Simulation summary

With r²SCAN, we obtain for NiIrSb in P4/nmm a CIELAB lightness L* of 77, an a* value of 1, a b* of 4 and a metric chroma C*_ab of 4. Calculations on BaPtAl4Ge2 in R-3m with r²SCAN yield a CIELAB lightness L* of 74, an a* value of 0.00, a b* of 4 and a metric chroma C*_ab of 4.